First-principles data

C₂HfNb in P4/nmm, #129, 2 + 2 superlattice; PET-OMAD-S (machine-learned potential); bulk modulus 252 GPa
AlGaN₂ in P4̄m2, #115; DFT (PBEsol); computed smallest direct gap 2.684 eV
CuRuTi₂ in P4/mmm, #123; MACE-MPA-0 (machine-learned potential) (remark: without LO-TO splitting); highest zone-center phonon frequency 272 cm⁻¹
HfS₄Sn in I4̄, #82; DFT (PBEsol) (remark: without LO-TO splitting); highest zone-center phonon frequency 377 cm⁻¹
B2 AuLu in Pm3̄m, #221; r2SCAN meta-GGA; resistivity at 300 K 18.0 μΩ cm
HfMoN₂ in P6̄m2, #187; PW91; density of states within about 0.2 eV of the Fermi level 0.610 states/eV per atom; mean Fermi velocity 2.816 10⁵ m/s
Al₂CuRh in Fm3̄m, #225; DFT (PBEsol); lattice constant a 5.939 Å; density 6.990 g/cm³; mean distance to the nearest neighbour 2.572 Å
D022 hafnium trialuminide; DFT (PBEsol); lattice constant a 3.913 Å; lattice constant c 8.834 Å; density 6.369 g/cm³; mean distance to the nearest neighbour 2.767 Å [observed: a = 3.893, c = 8.925 Å (D022)]